DFT results

When a Si dopant on a Mg site (SiMg) in ordered Mg0.125Zn0.875Se (space group F-43m, cubic) (ordered alloy) is calculated with DD-RSH-CAM, the nearest-neighbour Si–Se distance, charge state +2 is 2.30 Å, the off-center displacement of Si (charge state +2) is 0.01 Å, the nearest-neighbour Si–Se distance, charge state 0 is 2.40 Å and the off-center displacement of Si (charge state 0) is 1.56 Å.